First-principles data

TASK predicts that V_Ge close to the interface between pseudomorphic Ge and Si(001) (3.6 Å on the Ge side of interface 1, site bonded to 4 Ge atoms) (remark: one site in one model; the same calculation in HSE06 missed its lab check) has an effective correlation energy U (charge -1) of 0.27 eV.

r²SCAN on HSE06 geometries gives a palladium-on-zirconium substitution (PdZr) in monoclinic ZrO₂ [P2₁/c, monoclinic] (charge +2, spin 1, about C1 symmetry, nucleus: Zr with 7 O at 2.03 to 2.33 Å, 2.33 Å from the atom with the most spin) (remark: hardly checked against measurements for such a metal; a lower, rearranged state exists; the isotropic part lacks core polarization; in a test radical the isotropic part was over 25% off the all-electron value) an axial ⁹¹Zr hyperfine coupling b (A∥ = a + 2b) of -0.47 MHz.